r2SCAN+rVV10 gives tris(methylcyclopentadienyl)yttrium adsorbed on a full inhibitor layer of butanethiol (bound by BuSH + OH* → C4H9S* + H2O; 3.3 per nm²), less one molecule per cell, on amorphous HfO2 with 6.7 OH per nm² (1.19 nm² cell) (remark: one patch of a glass that a learned potential made) a shortest distance from the molecule's Y to the surface's O of 2.46 Å, a height of the precursor's Y above the undisturbed layer's top heavy atom of 0.4 Å and a net Bader charge of the adsorbed molecule of -0.01 e.
optB88-vdW//r2SCAN+rVV10 gives the reaction N-H* + HfCp(NMe2)3 → N-Hf(NMe2)3* + CpH (HfCp(NMe2)3 = (cyclopentadienyl)tris(dimethylamido)hafnium) on NH/TiN(111) (1 ML, adsorbed at the next-layer N sites) (0.93 nm² of surface per supercell) (remark: r2SCAN+rVV10 missed its lab check on barriers; crowded by its periodic images) an activation barrier (from the adsorbed state) of 2.05 eV and a transition-state energy (relative to the separated reactants) of 0.94 eV.